Simulation summary

compound & space group & case & theory & mean atomic volume [Å³/atom] \\
\hline
YCuTe$_{2}$ & P3m1 & -1.2% equibiaxial strain in (10$\bar{1}$0) & PET-MAD-S 1.6+D3(BJ) (machine-learned potential) & 27.2 \\